Simulation summary

Q: What does WC give for trigonal RbMoSeO₆ (P312) (under uniaxial strain of +1% in the [112̄0] direction)?
A: The mean density of states in a window of roughly ±0.2 eV centred on EF is 0.201 states/eV per atom.

Task: estimate the PET-OMat-S (machine-learned potential) result for AgSbSe (Pmn21).
Answer: volume per atom 25.6 Å³ per atom

Task: estimate the DFT-PBEsol result for tetragonal Ti₄Pt₄In₂BiSb (I4̄).
Answer: bulk modulus 142 GPa

Task: estimate the r²SCAN-L result for RbAlS2 (C2/c).
Answer: electron band mass 0.35 mₑ

Task: estimate the PET-OMAD-S (machine-learned potential) result for tetragonal MgSc₂Sn (P4/mmm).
Answer: stiffness matrix element C44 58.01 GPa, νH 0.219, longitudinal wave speed cL in a polycrystal 5.116 km/s, vt (polycrystal) 3.067 km/s and Debye temperature from elastic wave velocities 363.4 K

Q: What does DFT-HSE06 give for orthorhombic K₂PtP₂ (Cmcm) (remark: without LO-TO splitting)?
A: The maximum zone-center phonon frequency (no LO-TO splitting) is 518 cm⁻¹.

Task: estimate the DFT-r2SCAN result for monoclinic PbGe₃O₈ (P2/m).
Answer: mean distance between the lead site and the 6 closest atoms 2.127 Å

Task: estimate the LDA+U result for tetragonal Mg₃Zn₂Se₅ (I4̄m2) (under uniaxial strain of +1% in the [110] direction).
Answer: volume per atom 23.5 Å³ per atom

Q: What does DFT (LDA) give for tetragonal W₃As₄ (I4/mmm)?
A: The volume per atom is 15.6 Å³ per atom.

Task: estimate the PET-OMAD-S (machine-learned potential) result for triclinic Ag₂Zn₂In₂Te₃Se₃ (P1).
Answer: bulk modulus 48 GPa

Task: estimate the DFT-r2SCAN result for tetragonal BeZnGe₂As₄ (I4̄) (remark: without LO-TO splitting).
Answer: maximum zone-center phonon frequency (no LO-TO splitting) 507 cm⁻¹

Task: estimate the DFT-r2SCAN result for Hg3Ga3Sb2AsTe3 (Cm).
Answer: density 6.810 g/cm^3, average nearest-neighbor distance ⟨dNN⟩ 2.624 Å, lattice constant a 7.585 Å, length of lattice vector b 13.15 Å, unit-cell parameter c 7.809 Å and conventional-cell β 108.8 deg